First-principles data

With CCSD(T)//ωB97X-D3(BJ), we obtain for the gas-phase dissociative electron attachment e⁻ + AsO2Cl → AsO2⁻ + Cl (remark: not checked against measurements) a thermochemical threshold energy at 0 K of -0.90 eV.
With DFT (r2SCAN), we obtain for interstitial Bi in amorphous Ta₂N (optimized from starting points in the largest free-volume pockets, avg. over sites) (remark: a learned potential made the glass) a Bader charge of Bi (at rest) of -0.76 e, a Bader volume of Bi (at rest) of 24.8 Å³, a magnetic moment of Bi (at rest) of 0.0 μB and a distance from Bi to its nearest atom (at rest) of 2.71 Å.